First-principles data

Formula	Symmetry	System	Method	Result
Ta3AlC	Cmcm	-	PET-MAD-S 1.6 (machine-learned potential)	formation energy -0.53 eV per atom
Ti3MoSi4	Pm	-	rSCAN	density of states within about 0.4 eV of the Fermi level 0.554 states/eV per atom
CoSI	C2/m	sheet, 2 layers	SCAN+rVV10	calculated band gap 0.85 eV
HfPt3Se8	C2/m	sheet, 1 layer	HSE12s+SOC	calculated band gap 1.24 eV
TiNbWRu	Pmmm	-	DFT-r2SCAN	density of states within about 0.4 eV of the Fermi level 0.582 states/eV per atom
Ag19AuSn8	P1	-	r2SCAN+SOC	density of states within about 0.4 eV of the Fermi level 0.296 states/eV per atom
AlPt5P	P4/mmm	-	DFT-r2SCAN	density of states within about 0.4 eV of the Fermi level 0.190 states/eV per atom
V3Ni5	Pbam	Fe substitutional on vanadium (Fe_{V}) (next to 8 Ni and 4 V), 1 in 12	DFT-r2SCAN	lattice constant a 5.070 Å; lattice constant b 10.13 Å; lattice constant c 3.472 Å; mean distance from the doped site to its 12 nearest neighbours 2.484 Å; change in volume per atom -1.018 %